DFT results

In3Ga2Al3P8 (space group Pm), Tl substituting for In (site 2 of 3), 16.7% Tl
functional: HSE06
calculated widest gap near the Fermi level: 1.889 eV
calculated gap between filled and empty levels: 1.889 eV

BaSi (space group Pnma), (010) surface, 6.1 Å film
functional: PBEsol
calculated band gap: 0.00 eV